Computed values

According to PBEsol, a Zn_Si center in β-trisilicon tetranitride (charge state -2) (remark: its small supercell probably lowers the symmetry) has a distance from Zn to N (the 3 nearest N) of 1.92 Å, a stretching force constant between Zn and N (the 3 nearest N) of 9.1 eV/Å², a distance from Zn to N (the 4th nearest N) of 1.93 Å and a stretching force constant between Zn and N (the 4th nearest N) of 8.3 eV/Å².

At the PBEsol level, a Zn_i center in AlN (aluminium nitride) (charge state +2) shows a distance from Zn to N (the nearest N) of 1.88 Å, a stretching force constant between Zn and N (the nearest N) of 12.4 eV/Å², a distance from Zn to N (the 2nd to 3rd nearest N) of 2.20 Å, a stretching force constant between Zn and N (the 2nd to 3rd nearest N) of 0.9 eV/Å², a distance from Zn to N (the 4th to 5th nearest N) of 2.25 Å and a stretching force constant between Zn and N (the 4th to 5th nearest N) of 0.3 eV/Å².

At the PBEsol level, a Zn_i center in GaN (gallium(III) nitride) (charge state +2) shows a distance from Zn to N (the 4th to 6th nearest N) of 2.55 Å and a stretching force constant between Zn and N (the 4th to 6th nearest N) of -0.3 eV/Å².